Computed values

formula, system, functional, remark, result
α-cristobalite SiO2(101) surface with 4.9 single silanol groups per nm², "C atom (in C3H10HfNO2; bonded to 3 H and C) of the adsorbed product of the step O-Hf(NEtMe)2(OH)* + H2O → O-Hf(NEtMe)(OH)2* + HNEtMe (earlier: Hf(NEtMe)4 binds at O-H and loses NEtMe as HNEtMe, then H2O replaces the grafted group's NEtMe with OH, releasing HNEtMe), coverage 0.61 per nm²", r2SCAN on r2SCAN+rVV10 geometries, the product may have lower forms, ground-state QTAIM charge of C 0.04 e; q_Bader(C) with the core hole (hole charge included) -1.08 e; increase in the adsorbate's Bader electron population with the core hole (an overestimate of the charge transfer) 0.07
gas-phase reaction YCp2(hmds) → YCp2 + hmds, hmds: bis(trimethylsilyl)amido, a collision-limit estimate on ωB97M-V//PBE0-D3(BJ), not checked against measurements, upper bound on log10(k∞/s⁻¹) at 200 °C -31.3; upper bound on log10(k∞/s⁻¹) at 300 °C -22.1; upper bound on log10(k∞/s⁻¹) at 400 °C -15.6